## Si$_2$Sn (P2/m, no. 10), As atom occupying a Si lattice site ($\mathrm{As_{Si}}$) (site 2 of 4), 1/16 substitution
r2SCAN results
lattice constant a: 7.217 angstrom
b-axis lattice constant: 4.126 angstrom
lattice constant c: 10.05 angstrom
doped-site bond distance d$_{avg}$, averaged over the 4 nearest neighbours: 2.588 angstrom
atomic volume change ΔΩ/Ω$_0$: 1.186 %

## ClO$_2$SbSr (P2$_1$/m, no. 11)
HSE06 results
lattice constant a: 6.927 angstrom
b-axis lattice constant: 4.159 angstrom
lattice constant c: 7.715 angstrom
calculated density: 4.261 g/cm3
mean nearest-neighbour distance: 2.266 angstrom
conventional-cell β: 103.9 degrees

## In$_2$Se$_3$Zr (P2$_1$/m, no. 11)
r²SCAN+rVV10 results
lattice constant a: 8.197 angstrom
b-axis lattice constant: 3.856 angstrom
lattice constant c: 10.38 angstrom
calculated density: 5.703 g/cm3
mean nearest-neighbour distance: 2.769 angstrom
conventional-cell β: 98.12 degrees

## S$_2$Y (C2/m, no. 12), Hf atom occupying an Y lattice site ($\mathrm{Hf_{Y}}$), 1/8 substitution
r2SCAN results
lattice constant a: 8.884 angstrom
b-axis lattice constant: 4.182 angstrom
lattice constant c: 7.280 angstrom
doped-site bond distance d$_{avg}$, averaged over the 7 nearest neighbours: 2.652 angstrom
atomic volume change ΔΩ/Ω$_0$: -2.463 %

## wurtzite TeZn (P6$_3$mc, no. 186), Ge atom occupying a Te lattice site ($\mathrm{Ge_{Te}}$), 1/18 substitution
r2SCAN results
lattice constant a: 4.273 angstrom
lattice constant c: 7.136 angstrom
doped-site bond distance d$_{avg}$, averaged over the 4 nearest neighbours: 2.461 angstrom
atomic volume change ΔΩ/Ω$_0$: -1.332 %

## ordered Sn$_{0.3125}$Ge$_{0.3125}$Si$_{0.375}$ (Cm, no. 8), Sb atom occupying a Ge lattice site ($\mathrm{Sb_{Ge}}$) (site 2 of 5), 20% Sb-doped
r2SCAN results
lattice constant a: 28.41 angstrom
b-axis lattice constant: 4.237 angstrom
lattice constant c: 7.177 angstrom
doped-site bond distance d$_{avg}$, averaged over the 4 nearest neighbours: 2.677 angstrom
atomic volume change ΔΩ/Ω$_0$: 3.582 %

## AgAlAu$_2$Te$_4$ (I$\bar{4}$2m, no. 121), Mn atom occupying an Au lattice site ($\mathrm{Mn_{Au}}$), 1/8 substitution
r2SCAN results
lattice constant a: 6.236 angstrom
lattice constant c: 12.51 angstrom
doped-site bond distance d$_{avg}$, averaged over the 4 nearest neighbours: 2.711 angstrom
atomic volume change ΔΩ/Ω$_0$: 0.271 %

## Hg$_3$Se$_2$Te$_4$Zn$_3$ (Pmm2, no. 25), Au atom occupying a Hg lattice site ($\mathrm{Au_{Hg}}$) (site 2 of 3), 1/6 substitution
r2SCAN results
lattice constant a: 4.287 angstrom
b-axis lattice constant: 4.351 angstrom
lattice constant c: 18.84 angstrom
doped-site bond distance d$_{avg}$, averaged over the 4 nearest neighbours: 2.651 angstrom
atomic volume change ΔΩ/Ω$_0$: -1.537 %

## AsTe (P$\bar{3}$m1, no. 164), S atom occupying an As lattice site ($\mathrm{S_{As}}$) (site 1 of 3), 1/24 substitution
rVV10 results
lattice constant a: 4.096 angstrom
lattice constant c: 23.51 angstrom
doped-site bond distance d$_{avg}$, averaged over the 6 nearest neighbours: 3.264 angstrom
atomic volume change ΔΩ/Ω$_0$: 0.793 %

## BaGa$_4$O$_7$ (Pmn2$_1$, no. 31)
HSE06 results
lattice constant a: 13.27 angstrom
b-axis lattice constant: 5.307 angstrom
lattice constant c: 5.052 angstrom

## Cd2Sn2PSb3 (C2), In substituting for Sn, 1 in 8
r2SCAN results
lattice constant a: 14.09 angstrom
b-axis lattice constant: 6.406 angstrom
lattice constant c: 6.348 angstrom
doped-site bond distance d$_{avg}$, averaged over the 4 nearest neighbours: 2.760 angstrom
atomic volume change ΔΩ/Ω$_0$: -0.306 %

## BiGaSe$_2$Te (P3m1, no. 156)
r²SCAN+D3(BJ) results
lattice constant a: 3.964 angstrom
lattice constant c: 9.867 angstrom
calculated density: 6.978 g/cm3
mean nearest-neighbour distance: 2.781 angstrom
mean separation ⟨d⟩ between bismuth and its 6 closest neighbors: 3.024 angstrom